| crystal | system | functional | remark | IIR per cell (E ⊥ surface) [km/mol] |
|---|---|---|---|---|
| amorphous SiO2 with 4.1 Si-CH3 per nm² | band of the rock of CH3 bonded to Si (mixed with the motion of the slab's own bonds; the higher in wavenumber of 2 such; 10 modes per cell), 1.5 nm² cell | r²SCAN+rVV10 | not checked against measurements; one small patch, and a learned potential made the glass; less sure, as it couples to atoms that were held | 130 |